Calculated properties

When SiSe in P2₁/c, monoclinic is calculated with r²SCAN+rVV10, the density is 3.63 g/cm³, the energy above competing phases is 47 meV/atom and the cohesive energy is 4.09 eV/atom.

We ran r²SCAN on GaFe₈ in R3̄, rhombohedral and found that its density is 8.00 g/cm³, its energy above competing phases is -3 meV/atom, its cohesive energy is 4.52 eV/atom and its states at Fermi level is 0.50 per eV per atom.

We ran vdW-DF-cx on Ni₂MgTb₂ in P4/mbm, tetragonal and found that its density is 7.82 g/cm³, its energy above competing phases is -1 meV/atom and its states at Fermi level is 0.75 per eV per atom.

When SnBeAg₂Te₄ in I4̄, tetragonal is calculated with r²SCAN+rVV10, the density is 5.95 g/cm³, the energy above competing phases is 23 meV/atom and the cohesive energy is 3.18 eV/atom.

We ran r²SCAN+rVV10 on CuAl3As2Se2 in P-4m2 and found that its density is 4.26 g/cm³, its energy above competing phases is 10 meV/atom and its cohesive energy is 4.02 eV/atom.

When Na2ZrS3 in C2/m is calculated with r²SCAN, the density is 3.07 g/cm³, the energy above competing phases is -65 meV/atom and the cohesive energy is 4.50 eV/atom.

As measured, Ba5Sb4 (Gd5Si4 type, Pnma) has a density of 5.37 g/cm³ (X-ray density, X-ray diffraction). When Ba₅Sb₄ in Cmce, orthorhombic is calculated with r²SCAN, the density is 5.20 g/cm³, the energy above competing phases is -38 meV/atom and the cohesive energy is 3.57 eV/atom.

When ZrSi₂O₆ in C2/c, monoclinic is calculated with r²SCAN, the density is 3.50 g/cm³, the energy above competing phases is 58 meV/atom and the cohesive energy is 6.77 eV/atom.

We ran r²SCAN on FeScGe in P6̄2m, hexagonal and found that its density is 5.87 g/cm³, its energy above competing phases is 23 meV/atom, its cohesive energy is 4.76 eV/atom and its states at Fermi level is 0.24 per eV per atom.

We ran r²SCAN on Ga₃CuLi₄ in R3m, rhombohedral and found that its density is 4.47 g/cm³, its energy above competing phases is 9 meV/atom, its cohesive energy is 2.67 eV/atom and its states at Fermi level is 0.23 per eV per atom.

When Ti3Sn2O10 in Cmm2 is calculated with r²SCAN, the density is 5.40 g/cm³, the energy above competing phases is 36 meV/atom and the cohesive energy is 5.95 eV/atom.

When Ho4H9 in I4/mmm is calculated with r²SCAN, the density is 8.26 g/cm³, the energy above competing phases is 7 meV/atom and the states at Fermi level is 0.18 per eV per atom.

When Cu₄Ti₂Sc in I4/mmm, tetragonal is calculated with r²SCAN, the density is 6.51 g/cm³, the energy above competing phases is 13 meV/atom, the cohesive energy is 4.31 eV/atom and the states at Fermi level is 0.53 per eV per atom.

We ran r²SCAN on TbNb6Sn6 in P6/mmm and found that its density is 8.53 g/cm³, its energy above competing phases is -21 meV/atom and its states at Fermi level is 0.17 per eV per atom.

We ran GGA-PBEsol on AuLi₆ in Cmcm, orthorhombic and found that its density is 3.12 g/cm³, its energy above competing phases is 14 meV/atom and its states at Fermi level is 0.38 per eV per atom.

When ErSiO in R3̄m, rhombohedral is calculated with HSE, the density is 7.02 g/cm³ and the energy above competing phases is 5 meV/atom.

When Sr₂GeO₄ in P2₁/c, monoclinic is calculated with r²SCAN, the density is 4.96 g/cm³, the energy above competing phases is -51 meV/atom and the cohesive energy is 5.44 eV/atom.

We ran r²SCAN+rVV10 on Ni₃Te₂ in P2₁/m, monoclinic and found that its density is 8.44 g/cm³, its energy above competing phases is 9 meV/atom, its cohesive energy is 4.11 eV/atom and its states at Fermi level is 0.77 per eV per atom.

We ran r²SCAN+rVV10 on Sc₅Se₆ in C2/m, monoclinic and found that its density is 4.90 g/cm³, its energy above competing phases is -25 meV/atom, its cohesive energy is 5.34 eV/atom and its states at Fermi level is 0.47 per eV per atom.

When ordered Zr₀.₈Ti₀.₂N in I4/m, tetragonal is calculated with r²SCAN, the density is 6.91 g/cm³, the energy above competing phases is 49 meV/atom, the cohesive energy is 7.04 eV/atom and the states at Fermi level is 0.37 per eV per atom.

We ran HSE06+D3 on Ge₅Te₆ in R3̄m, rhombohedral and found that its density is 6.72 g/cm³ and its energy above competing phases is 6 meV/atom.

We ran r²SCAN on Ta₂Zr₂C₃ in R3̄m, rhombohedral and found that its density is 10.28 g/cm³, its energy above competing phases is 4 meV/atom and its states at Fermi level is 0.23 per eV per atom.

As measured, In3PS3 (cubic) has a density of 4.99 g/cm³. When In₃PS₃ in Pmn2₁, orthorhombic is calculated with r²SCAN, the density is 4.14 g/cm³, the energy above competing phases is 45 meV/atom and the cohesive energy is 3.39 eV/atom.

When Fe3Ir5 in Cmmm is calculated with r²SCAN, the density is 17.27 g/cm³, the energy above competing phases is 40 meV/atom, the cohesive energy is 6.30 eV/atom and the states at Fermi level is 0.82 per eV per atom.